First-principles data

According to PBEsol, scandium monogermanide (Cmcm, no. 63) has a volume of 18.6 Å³ per atom. According to PBEsol, titanium aluminide (Pmma, no. 51) has a formation enthalpy of -0.37 eV/atom. In the lab, TiAl (L10 (γ), P4/mmm) shows a formation enthalpy of -75.3 kJ/mol, or -0.39 eV/atom (298 K). At the MACE-MPA-0 (machine-learned potential) level, MgHg₃ZnTe₅ (R3m, no. 160) (-1.2% uniaxial strain parallel to [11-20]) (remark: without LO-TO splitting) shows an ω_max(Γ) of 246 1/cm. At the HSE06 level, Ti3In (I4/mmm) (+1% uniaxial strain along [001]) shows a calculated E_g of 0.00 eV.